compound & symmetry & functional & Debye temperature from elastic constants [K] \\
\hline
La4In5Te13 & Pbam & r²SCAN & 183.3 \\